Computed values

## cubic NbRhSn in F-43m
a fit to the RPA's screening (on r²SCAN's bands) results
inverse range of the screening: 1.42 Å⁻¹

## ZrCuSi in Pnma
DFT-r2SCAN results
density: 6.56 g/cm³
energy above competing phases: -33 meV/atom
cohesive energy: 5.46 eV/atom
states at Fermi level: 0.39 per eV per atom

## HgCrO4 in Cmcm
derived from HSE06, and from the study of doping limits (r²SCAN, against HSE06's band edges) results
span between the two doping limits: 1.42 eV

## tetragonal Sc3S4 in I4/mmm
DFT-r2SCAN results
net magnetic moment: 0.0 μB/atom

## hexagonal YHf2B6 (0001) surface in P6/mmm
DFT-PBEsol results
surface energy: 3.0 J/m2

## rhombohedral CeNi(BO3)2 (10-14) surface in R-3, against: water
r²SCAN+U results
semilocal ionisation energy: 6.79 eV
semilocal electron affinity: 5.25 eV

## CsErZnO3 in Cmcm
DFT-r2SCAN results
remark: 4f moments left out
net magnetic moment: 0.0 μB/atom

## ZrP2O7 in Pnnm
PBE0 results
calculated least direct gap: 6.89 eV
density: 2.82 g/cm³
energy above competing phases: 14 meV/atom
experiment: ZrP2O7 (Pa-3): density 3.195 g/cm³ (X-ray)

## YMnGe in Pnma
DFT-r2SCAN results
calculated band gap: 0.0 eV

## monoclinic Li4Zr3O8 in P2/c
r²SCAN+rVV10 results
shear modulus: 68 GPa
Young's modulus: 172 GPa

## BiCuOS in P4/nmm, (101) surface
r²SCAN+rVV10 results
surface energy: 0.8 J/m2

## monoclinic Zn2Si2SbAs3 in C2, start: r²SCAN, carriers: holes
G₀W₀@r²SCAN, with spin-orbit coupling where it matters, averaged at 300 K, over all directions results
mean hole mass by G0W0: 0.35 mₑ

## monoclinic Sr2ZnO3 in C2/c
DFT-r2SCAN results
formation energy: -2.5 eV/atom

## orthorhombic BiSc4Se3 in Pmmm, neutral point defect V_Se, Se-rich growth conditions
DFT-r2SCAN results
formation energy: 4.0 eV

## orthorhombic Cs2CdBr4 in Pnma
DFT-r2SCAN results
net magnetic moment: 0.0 μB/atom

## orthorhombic Y4BiS2 in Cmcm
r²SCAN+rVV10 results
net magnetic moment: 0.0 μB/atom